Calculated properties

r²SCAN run on cubic C in Fd-3m, #227, stretched equally in all directions within (111), thickness unconstrained finished: average in-plane true stress at 12% biaxial strain = 87.4 GPa, average in-plane true stress at 14% biaxial strain = 92.6 GPa, average in-plane true stress at 16% biaxial strain = 95.9 GPa, average in-plane true stress at 18% biaxial strain = 97.8 GPa, average in-plane true stress at 20% biaxial strain = 98.4 GPa, average in-plane true stress at 22% biaxial strain = 97.9 GPa
GGA-PBEsol run on NiAl in Pm-3m, in biaxial tension in (100), equal strains in the plane, free along its normal (remark: past the first instability in r2SCAN) finished: average in-plane true stress at 8% biaxial strain = 14.9 GPa, average in-plane true stress at 10% biaxial strain = 18.3 GPa, average in-plane true stress at 12% biaxial strain = 21.4 GPa, average in-plane true stress at 14% biaxial strain = 24.0 GPa, average in-plane true stress at 16% biaxial strain = 26.1 GPa, average in-plane true stress at 18% biaxial strain = 27.7 GPa